BaGeO4Sr (P2_1/m), neutral oxygen vacancy defect (site 3 of 3), 28-atom simulation cell, with respect to the elemental phases by TM (remark: doubtful: it includes the strain energy of another functional's geometry) -> defect formation energy 4.17 eV
Ag2Au10La (P-1), neutral interstitial hydrogen, 26-atom simulation cell, with respect to the elemental phases by WC (remark: doubtful: it includes the strain energy of another functional's geometry) -> defect formation energy 0.33 eV